ScNi2Al [Fm-3m], wavelength: 800, thickness: 10 | PBE, from the optical spectrum | intraband plasma frequency: 5.28 eV
Nb₂NaTe₄ [P3m1] | r2SCAN, from the optical spectrum | intraband plasma frequency: 1.91 eV